Calculated properties

* Hf2CSb (R-3m, no. 166): DFT (PBEsol) bulk modulus 147 GPa
* Zn4Ir8TiZrHf2 (Imm2, no. 44): MACE-MPA-0 (machine-learned potential) bulk modulus 172 GPa
* Ga2AgLa8 (C2/m, no. 12): DFT (PBEsol) bulk modulus 39 GPa
* TiNbTa8Mo2 (P-1): PET-OMat-S (machine-learned potential) bulk modulus 185 GPa
* A-site-ordered perovskite Al4Mn3YO12: HSE06 hybrid DFT (remark: not the ground state) bulk modulus 233 GPa
* CoFe7 (P-6m2, no. 187): SevenNet-l3i5 (machine-learned potential) bulk modulus 232 GPa
* CdSnTe2 (P4/mmm): r2SCAN meta-GGA bulk modulus 49 GPa
* Zn3Cd2STe4 (R3m, no. 160): PET-OMAD-S (machine-learned potential) bulk modulus 46 GPa
* IrScY (Pnma, no. 62): PET-OMAD-S (machine-learned potential) (remark: doubtful: it relaxed to a cell whose proportions differ from the given one's by over 8%) bulk modulus 97 GPa
* AlTi4CNO (Imm2, no. 44): MACE-MPA-0 (machine-learned potential) bulk modulus 149 GPa
* ordered Cd0.2Zn0.8O (I-4, no. 82): MACE-MPA-0 (machine-learned potential) bulk modulus 118 GPa
* Sc6As2Se3S (C2, no. 5): PET-OMAD-S (machine-learned potential) bulk modulus 88 GPa